Calculated properties

Calculations on orthorhombic Pt₃Cd₃In₂ in Pmm2 with PBEsol yield a density of states N(E) averaged over approximately EF ± 0.2 eV of 0.331 states/eV per atom.
With LDA, we obtain for monoclinic Cu₂Ni₃Sn₂ in Cm (+2.4% isotropic strain within the (100) plane) a density of states N(E) averaged over approximately EF ± 0.2 eV of 0.626 states/eV per atom.
Calculations on TiNbCo4 in F-43m (+3% biaxial strain in the (110) plane, other dimensions held) with revPBE yield a density of states N(E) averaged over approximately EF ± 0.2 eV of 1.631 states/eV per atom.
With LDA, we obtain for trigonal ScGe₂BiSe₅ in P3m1 (remark: doubtful: the average over energy may be far from the value at the Fermi level itself, and can even change the other way) a density of states N(E) averaged over approximately EF ± 0.2 eV of 0.225 states/eV per atom.
With PBEsol, we obtain for rhombohedral Bi₃Sb₂Te₅ in R-3m (-1% axial strain in the [0001] direction) a density of states N(E) averaged over approximately EF ± 0.2 eV of 0.552 states/eV per atom, a strain-induced change in total energy of 0.202 meV atom⁻¹ and a stress along the uniaxial loading direction (positive for tension) of -0.275 GPa.
Calculations on tetragonal CoPdPt₂Ge₂Si₂ in I4mm with PW91 yield a density of states N(E) averaged over approximately EF ± 0.2 eV of 0.211 states/eV per atom.
With PBE, we obtain for NiAs-type MoN in P63/mmc (+4.5% uniaxial strain along [11-20], other dimensions held) a density of states N(E) averaged over approximately EF ± 0.2 eV of 0.498 states/eV per atom, a mean Fermi velocity ⟨vF⟩ of 6.512 10⁵ m/s, a strain-induced change in total energy of 32.56 meV atom⁻¹ and a stress along the uniaxial loading direction (positive for tension) of 21.81 GPa.
Calculations on K2OsCl5Br in I4mm with PBE yield a density of states N(E) averaged over approximately EF ± 0.2 eV of 0.620 states/eV per atom, a spin polarization near the Fermi level of -99.96 % and a highest spin moment of any atom of 1.456 μB.
Calculations on orthorhombic Fe₃Co₂Ni in Cmmm with PBE yield a density of states N(E) averaged over approximately EF ± 0.2 eV of 1.006 states/eV per atom, a spin polarization near the Fermi level of -70.82 % and a highest spin moment of any atom of 2.807 μB.
With revPBE, we obtain for cubic MnPdNiGe in F-43m a density of states N(E) averaged over approximately EF ± 0.2 eV of 0.535 states/eV per atom, a mean Fermi velocity ⟨vF⟩ of 5.099 10⁵ m/s, a spin polarization near the Fermi level of -15.53 % and a highest spin moment of any atom of 3.789 μB.
Calculations on trigonal SrNbSbS₆ in P312 (+3% axial strain in the [0001] direction) with LDA (remark: doubtful) yield a density of states N(E) averaged over approximately EF ± 0.2 eV of 0.077 states/eV per atom.
With PBEsol, we obtain for hexagonal Cu₃Au₃Sn₂ in P-6m2 (-0.8% isotropic strain within the (10-10) plane) a density of states N(E) averaged over approximately EF ± 0.2 eV of 0.267 states/eV per atom, a strain-induced change in total energy of 0.315 meV atom⁻¹ and an average in-plane normal stress (+ tensile, − compressive) of -0.496 GPa.